rMS-RPBEl gives a neutral Ir monovacancy (V$_{Ir}$) in Ir1 Pd3 Sc2 Si4 [P-4m2, #115] (40-atom cell) a N(E) within ~0.4 eV of E$_F$ of 0.433 states/eV per atom.
HSE gives the (100) surface of BaCdAsF [P4/nmm] (10.9 Å film) an electron affinity of 2.5 eV.
GGA-PBEsol predicts that Ba2 Dy1 S6 Sb1 [Fm-3m, #225] has a magnetic moment per atom of 0.5 Bohr magnetons per atom.
EAM (force field) gives Au3Ag5 [I-4m2] a mean atomic volume of 17 A^3/atom.
DD-RSH-CAM gives Si substituting for O (Si$_{O}$) (next to 1 In and 2 Ta) in wolframite InTaO$_4$ [P2/c, #13] (1 in 16) (remark: doubtful) a computed widest band gap in the vicinity of the Fermi level of 2.829 eV.
Experiment gives undoped CdSnO3 (ilmenite, R-3) a band gap of 3.07 eV. HSE gives Er substituting for Cd in ilmenite CdSnO3 [R-3] (1 in 8) (remark: doubtful) a computed widest band gap in the vicinity of the Fermi level of 2.714 eV, a total magnetic moment per cell of 3 μB and a max. atomic spin moment m$_s$ of 2.964 μB.
MS0 gives the (110) face of In2 S1 Sn1 [I-42d, #122] (6.6 Å film) an ionisation energy of 4.5 eV.
r²SCAN predicts that H substituting for O (H$_{O}$) in beta-BeO (1 in 32) has a total magnetic moment per cell of 1 μB and a max. atomic spin moment m$_s$ of 0.077 μB.
vdW-DF-cx predicts that Mo substituting for W (Mo$_{W}$) (site 1 of 2) in O8 W3 [P2/c, #13] (1 in 12) has a N(E) within ~0.4 eV of E$_F$ of 0.340 states/eV per atom, a spin polarization around the Fermi energy of -11.89 %, a total magnetic moment per cell of 0.963 μB and a max. atomic spin moment m$_s$ of 1.706 μB.
GGA-PBEsol predicts that Au substituting for Zr in monoclinic ZrO2 [P21/c] (1 in 8) has a total magnetic moment per cell of 1 μB and a max. atomic spin moment m$_s$ of 0.331 μB.
LDA predicts that Pb substituting for Zr (Pb$_{Zr}$) in 1T-ZrTe$_2$ (1 in 9) has a N(E) within ~0.4 eV of E$_F$ of 0.381 states/eV per atom.
r²SCAN+SOC gives S substituting for O (S$_{O}$) (3-fold site) in Bi1 O12 Y6 [R-3, #148] (8.33% S) a N(E) within ~0.4 eV of E$_F$ of 0.451 states/eV per atom.